Simulation summary

Σ9 (7 7 10)/(-1 -1 14)[1-10] asymmetric tilt grain boundary in bcc Mo | r2SCAN | minimum Mo-Mo distance: 2.42 angstrom